First-principles data

formula; system; method; remark; result
tantalum at the coincidence-lattice interface of iridium (111) with the titanium-terminated (111) face of TiN; solute on the most open Ir site, one per 1.02 nm², 16:13 cell match, 13.9° rotation, TiN strain 0.8% and 0.8%; r²SCAN; "not checked against measurements; an idealized interface, with no sites tried inside the TiN"; segregation energy from a substitutional site in bulk Ir (negative if bound) 1.62 eV
F at the Σ5 (001) twist grain boundary in fcc Ir; solute on the roomiest Ir site, 0.74 nm² of boundary per solute atom; r²SCAN; this method missed its lab check; segregation energy from a substitutional site in bulk Ir (negative if bound) -0.97 eV
manganese at the coincidence-lattice interface of iridium (111) with the oxygen-terminated (0001) face of α-quartz SiO₂; areal solute density 1/0.83 nm⁻², commensurate 13:4 surface cells, θ = 13.9°, ε(SiO₂) = -0.4%, -0.4%; RPBE; "not checked against measurements; an idealized interface, with no sites tried inside the SiO2; the partner has distorted; a lower, rearranged form isn't counted"; segregation energy from a substitutional site in bulk Ir (negative if bound) (most stable site) -1.01 eV